the gas-phase ligand-exchange reaction Ti(CH<sub>3</sub>)Cl<sub>3</sub> + AlI<sub>3</sub> → Ti(CH<sub>3</sub>)Cl<sub>2</sub>I + AlClI<sub>2</sub> was studied in collision-limit rate theory on ωB97M-V//ωB97X-D3(BJ) (remark: not checked against measurements; no saddle was found, and the real rate may be far lower), where its upper bound on log₁₀(k<sub>∞</sub>/k<sub>coll</sub>) at 100 °C equals -0.2, its upper bound on log₁₀(k<sub>∞</sub>/k<sub>coll</sub>) at 200 °C equals -0.2, its upper bound on log₁₀(k<sub>∞</sub>/k<sub>coll</sub>) at 300 °C equals -0.1 and its upper bound on log₁₀(k<sub>∞</sub>/k<sub>coll</sub>) at 400 °C equals -0.1.
Within collision-limit rate theory on ωB97M-V//ωB97X-D3(BJ), the gas-phase ligand-exchange reaction YCl<sub>3</sub> + AlH(CH<sub>3</sub>)<sub>2</sub> → YHCl<sub>2</sub> + Al(CH<sub>3</sub>)<sub>2</sub>Cl (remark: not checked against measurements; no saddle was found, and the real rate may be far lower; the pair may be trapped as a complex) is found to have an upper bound on log₁₀(k<sub>∞</sub>/k<sub>coll</sub>) at 100 °C of -7.1, an upper bound on log₁₀(k<sub>∞</sub>/k<sub>coll</sub>) at 200 °C of -5.4, an upper bound on log₁₀(k<sub>∞</sub>/k<sub>coll</sub>) at 300 °C of -4.3 and an upper bound on log₁₀(k<sub>∞</sub>/k<sub>coll</sub>) at 400 °C of -3.5.
Within collision-limit rate theory on ωB97M-V//ωB97X-D3(BJ), the gas-phase ligand exchange SnCl<sub>2</sub> + (CH<sub>3</sub>)<sub>3</sub>CNH<sub>2</sub> → Sn((CH<sub>3</sub>)<sub>3</sub>CNH)Cl + HCl (remark: this method missed its lab check on rates; no saddle was found, and the real rate may be far lower) is found to have an upper bound on log₁₀(k<sub>∞</sub>/k<sub>coll</sub>) at 100 °C of -11.7, an upper bound on log₁₀(k<sub>∞</sub>/k<sub>coll</sub>) at 200 °C of -9.6, an upper bound on log₁₀(k<sub>∞</sub>/k<sub>coll</sub>) at 300 °C of -8.3 and an upper bound on log₁₀(k<sub>∞</sub>/k<sub>coll</sub>) at 400 °C of -7.3.
the gas-phase protolysis RhHCl2 + H2 → RhH2Cl + HCl was studied in collision-limit rate theory on ωB97M-V//ωB97X-D3(BJ) (remark: this method missed its lab check on rates; no saddle was found, and the real rate may be far lower; one step's saddle wasn't found in DFT; the pair may lose H2 instead; needs a change of spin, so may be far slower), where its log10 of an upper bound on the reaction probability per collision (100 °C, singlet path, high-pressure limit) equals -1.5, its log10 of an upper bound on the reaction probability per collision (200 °C, singlet path, high-pressure limit) equals -1.2, its log10 of an upper bound on the reaction probability per collision (300 °C, singlet path, high-pressure limit) equals -1.0 and its log10 of an upper bound on the reaction probability per collision (400 °C, singlet path, high-pressure limit) equals -0.9.